Calculated properties

N dangling bond (backed by two Si) with S in place of the N near the interface of SiO2 on Si3N4, 4.4 Å from interface 1 on the amorphous Si₃N₄ side / HISS (remark: one site in one model; the glass itself may hold the carrier; the same calculation in HSE06 missed its lab check) / transition level above valence band of amorphous Si3N4 (+2/0) 0.60 eV